Simulation summary

Cl₂FeO₂Sr₂ in I4/mmm was studied in r2SCAN-L, where its calculated band gap Eg equals 0.00 eV.
Within SevenNet-l3i5+D3(BJ) (machine-learned potential), Cs2MgH4 in I4/mmm (remark: without LO-TO splitting) is found to have an ω_max(Γ) of 1040 cm⁻¹.